low-cristobalite SiO₂(101) carrying 4.9 single silanol (≡Si–OH) sites per nm², etch step (*O)3Si(CH3) + HF(g) + H2O(g) → (*O)3SiF + CH4(g) + H2O(g) (HF replacing CH3, with H2O as the proton's relay), lateral cell size: 1.63 nm²
functional: rev-vdW-DF2//r²SCAN+rVV10
remark: r2SCAN+rVV10 missed its lab check on barriers; a higher saddle may lie on the way; a lower path may exist; other bonds change too
activation barrier (from the adsorbed state): 2.12 eV
transition-state energy (relative to the separated reactants): 0.80 eV
reverse barrier (from the adsorbed products): 2.49 eV